Simulation summary

[optB88-vdW] ordered MgMo₀.₅W₀.₅Se₄ (space group C2) (remark: doubtful: it includes the strain energy of another functional's geometry): alloy formation enthalpy from the C2/c parent compounds MgWSe₄ and MgMoSe₄ = 0.030 meV/atom